DFT results

When cubic InRhRuHf (#216) is calculated with r²SCAN, the lowest optical phonon at the zone centre (negative if imaginary) is 155.2 cm⁻¹. When Mg2ZnO3 (I4/mmm) is calculated with GGA-PBEsol, the lowest optical phonon at the zone centre (negative if imaginary) is 159.7 cm⁻¹, the mean lattice thermal conductivity at 300 K is 18.51 W/(m K), the lattice thermal conductivity across the c axis at 300 K is 21.10 W/(m K) and the mean lattice thermal conductivity at 300 K with a single isotope of each element is 19.09 W/(m K). When rhombohedral Bi₃SbSe₂Te₄ (#160) (+0.75% uniaxial strain along [1-100]) is calculated with rVV10, the lowest optical phonon at the zone centre (negative if imaginary) is 18.43 cm⁻¹. We ran GGA-PBEsol on orthorhombic AlB₂P₂As (#44) (+1% biaxial strain in the (100) plane) and found that its lowest optical phonon at the zone centre (negative if imaginary) is 111.1 cm⁻¹. When hexagonal ZnY₂Ge₃ (#187) is calculated with GGA-PBEsol, the lowest optical phonon at the zone centre (negative if imaginary) is 41.92 cm⁻¹. We ran rVV10 on hexagonal GaTlSSe (#186) (+2.4% biaxial strain in the (0001) plane) and found that its lowest optical phonon at the zone centre (negative if imaginary) is 16.47 cm⁻¹. We ran r²SCAN on FePTe (P21/c) (on the lattice of FeAsTe) and found that its lowest optical phonon at the zone centre (negative if imaginary) is 107.1 cm⁻¹. When TaIn3 (I4/mmm) is calculated with BEEF-vdW, the lowest optical phonon at the zone centre (negative if imaginary) is 71.16 cm⁻¹. When triclinic TlHHfF₆ (#1) is calculated with GGA-PBEsol, the lowest optical phonon at the zone centre (negative if imaginary) is 26.37 cm⁻¹, the mean electronic relative permittivity is 2.241 and the long-wavelength refractive index (mean over directions) is 1.497. We ran PET-OMat-S+D3(BJ) (machine-learned potential) on orthorhombic AgNa₂Cl₃ (#71) (-2% biaxial strain in the (001) plane) and found that its lowest optical phonon at the zone centre (negative if imaginary) is 58.10 cm⁻¹. We ran GGA-PBEsol on tetragonal Al₂CuAgTe₄ (#121) and found that its lowest optical phonon at the zone centre (negative if imaginary) is 45.75 cm⁻¹. We ran r²SCAN on cubic GaSb (+4.5% shear strain between [110] and [001]) and found that its lowest optical phonon at the zone centre (negative if imaginary) is 216.9 cm⁻¹. We ran r²SCAN+D3(BJ) on trigonal MoVSSe₃ (#156) and found that its lowest optical phonon at the zone centre (negative if imaginary) is 26.29 cm⁻¹. When cubic CoIrZrMg (#216) (+3% biaxial strain in the (110) plane) is calculated with HSE12, the lowest optical phonon at the zone centre (negative if imaginary) is 168.2 cm⁻¹. We ran GGA-PBEsol on rhombohedral BeRb₂Cs₂AsP (#160) (+2.25% biaxial strain in the (0001) plane, other dimensions held) and found that its lowest optical phonon at the zone centre (negative if imaginary) is 30.32 cm⁻¹. We ran r²SCAN on rhombohedral CoLuH₆ (#166) (+2.25% biaxial strain in the (0001) plane, other dimensions held) and found that its lowest optical phonon at the zone centre (negative if imaginary) is 44.00 cm⁻¹, its mean electronic relative permittivity is 7.140, its long-wavelength refractive index (mean over directions) is 2.672 and its birefringence (extraordinary less ordinary index) is 0.136. We ran r²SCAN on Co3Ni (Pm-3m) and found that its lowest optical phonon at the zone centre (negative if imaginary) is 188.0 cm⁻¹. We ran GGA-PBEsol on tetragonal HfTa₂C₂Si (#107) and found that its lowest optical phonon at the zone centre (negative if imaginary) is 80.34 cm⁻¹. When tetragonal Pt₃ScMg₂ (#123) is calculated with SG4, the lowest optical phonon at the zone centre (negative if imaginary) is 85.00 cm⁻¹. When tetragonal AuNa₃I₂ (#139) is calculated with GGA-PBEsol, the lowest optical phonon at the zone centre (negative if imaginary) is 20.15 cm⁻¹, the mean electronic relative permittivity is 4.238, the long-wavelength refractive index (mean over directions) is 2.059 and the birefringence (extraordinary less ordinary index) is -0.025. When monoclinic SnHf₂Te₃H₆ (#8) is calculated with r²SCAN, the lowest optical phonon at the zone centre (negative if imaginary) is 19.49 cm⁻¹. We ran r²SCAN+D3(BJ) on trigonal Zr₃S₃Se₂Te (#156) and found that its lowest optical phonon at the zone centre (negative if imaginary) is 21.70 cm⁻¹. We ran GGA-PBEsol on monoclinic Cd₂Si₂PSbAs₂ (#5) (+2% uniaxial strain along [010], other dimensions held) and found that its lowest optical phonon at the zone centre (negative if imaginary) is 46.29 cm⁻¹. We ran PET-MAD-S 1.6 (machine-learned potential) on rhombohedral AuAg₃TeSe (#146) (+1.6% biaxial strain in the (0001) plane, other dimensions held) and found that its lowest optical phonon at the zone centre (negative if imaginary) is 41.83 cm⁻¹.